Simulation summary

| Crystal | Space group | System | Method | Remark | Directional harmonic mean hole mass ⟨1/mh*⟩⁻¹ [mₑ] |
|---|---|---|---|---|---|
| Na9AsTe3 | Pm-3m | - | HLE17 | doubtful | 1.364 |
| Al1 H6 Lu1 | No. 166 | at a pressure of 8 GPa | HSE | doubtful | 0.422 |
| Ga4BP5 | R3m | at 9 GPa | GGA-PBEsol | - | 0.240 |
| C4H8N2O2Se | No. 2 | - | DFT-LDA | - | 3.607 |
| Ir1 Sb1 Te1 | No. 198 | (111) in-plane biaxial strain of -1% | TM | - | 0.269 |
| In1 Li2 S1 Sc1 Se3 | No. 1 | constrained to the Li2InAlSSe3 lattice | HSE | doubtful | 0.933 |
| hafnium(IV) oxide | No. 137 | - | r2SCAN+rVV10 | doubtful | 1.217 |
| Cd1 Mn1 Se2 | No. 8 | (001) in-plane biaxial strain of +1.6% | GGA-PBEsol | doubtful | 0.396 |